HSE06 run on Al4Co3 (#166), (10-11) slab, 3.4 Å thick layer (remark: doubtful) finished: workfunction = 3.9 eV
r2SCAN run on Al2PtSr (#166), (11-20) slab, 10.8 Å thick layer finished: workfunction = 3.7 eV